- bare Cu(100), Cl atom (bonded to Hf, and to Cu of the surface; one of 4 alike) of intact adsorbed HfCl4, coverage 0.99 per nm²: r2SCAN+rVV10 internuclear distance of the chlorine-hafnium bond 2.45 Å, Cl–Cu(surf) bond length 2.42 Å, vertical distance above the highest heavy atom of the adsorbate-free surface 2.5 Å